compound  case  theory  remark  result
melt-quenched amorphous silicon aluminum oxynitride (Si0.73Al0.27O0.875N0.66)  -  r2SCAN+rVV10  a learned potential made the glass  average Born effective charge of Al 2.79 e; average Born effective charge of N -2.22 e; average Born effective charge of O -1.88 e; average Born effective charge of Si 3.23 e
melt-quenched amorphous Al0.67Ge0.15Ca0.13B0.05O1.51  -  r2SCAN with HSE06's shift  a learned potential made the glass  theoretical optical band gap (Tauc) 5.011 eV; n at 633 nm 1.681
melt-quenched amorphous Hf0.59Ti0.29Y0.12O1.94  -  r2SCAN+rVV10  a learned potential made the glass  harmonic heat capacity at 500 K 0.405 J/g·K; harmonic heat capacity at 600 K 0.419 J/g·K
amorphous Hf71Ta12Al10Zr7 oxide  -  r2SCAN+rVV10  a learned potential made the glass  k_min(300 K) in the Cahill-Pohl model 0.92 W/(m·K); glass-limit thermal conductivity from Cahill's formula for T ≫ Θ_D 1.0 W/(m·K); longitudinal sound velocity 4.72 km/s; v_T 2.53 km/s
amorphous Mg70Cu28.5Au1.5  -  r²SCAN  a learned potential made the glass; not converged  thermopower at 300 K 9.7 uV/K
melt-quenched amorphous silicon-nitrogen-oxygen (40 at.% Si, 40 at.% N and 20 at.% O)  La_Si, mean over sites  HSE  this method missed its lab check in oxides; a learned potential made the glass  vertical transition level (0 → -1) relative to the valence band maximum 2.08 eV; vertical charge transition level below the CBM, charge 0 to -1 2.70 eV
melt-quenched amorphous Si0.54La0.4B0.06O1.77  -  r2SCAN+rVV10  a learned potential made the glass  average Born effective charge of B 2.30 e; average Born effective charge of La 3.98 e; average Born effective charge of O -1.96 e; average Born effective charge of Si 3.22 e
amorphous La2O3  interstitial Co, mean over sites  HSE  this method failed its lab check; a learned potential made the glass  E(0/+) - E_VBM 3.98 eV; E_CBM - E(0/+) 0.79 eV
melt-quenched amorphous gallium tin indium oxide (Sn/(Ga+Sn+In) = 0.33, In/(Ga+Sn+In) = 0.29)  -  r2SCAN+rVV10  a learned potential made the glass  electronic dielectric constant 4.09; static dielectric constant 14.4
melt-quenched amorphous boron silicon zirconium oxynitride (B0.45Si0.32Zr0.23O1.291N0.323)  -  r2SCAN+rVV10  a learned potential made the glass  electronic dielectric constant 3.14; static dielectric constant 8.21
amorphous Si85Sr15 oxide  -  r2SCAN+rVV10  a learned potential made the glass  dens. 2.67 g cm⁻³
amorphous Nb73Bi27 oxide  -  r2SCAN+rVV10  a learned potential made the glass  dens. 5.39 g cm⁻³
amorphous Si52Sr17Al16Y15 oxynitride with 7% N  -  r2SCAN with HSE06's shift  a learned potential made the glass  theoretical optical band gap (Tauc) 5.617 eV; n at 633 nm 1.674
amorphous Al76La16Ti8 oxide  -  r2SCAN+rVV10  a learned potential made the glass  k_min(300 K) in the Cahill-Pohl model 1.2 W/(m·K); glass-limit thermal conductivity from Cahill's formula for T ≫ Θ_D 1.4 W/(m·K); longitudinal sound velocity 6.51 km/s; v_T 3.50 km/s
melt-quenched amorphous Hf0.59Al0.41O1.79  -  r2SCAN+rVV10  a learned potential made the glass; this method failed its lab check; its conductivities tend to be low  κ_AF(100 K) 0.381 W/(m·K); κ_AF(150 K) 0.563 W/(m·K); κ_AF(200 K) 0.710 W/(m·K); κ_AF(250 K) 0.822 W/(m·K); κ_AF(400 K) 1.01 W/(m·K); κ_AF(500 K) 1.07 W/(m·K)
amorphous Si88Al12 oxynitride with 66% N  -  r2SCAN+rVV10  a learned potential made the glass  electronic dielectric constant 3.53; static dielectric constant 7.43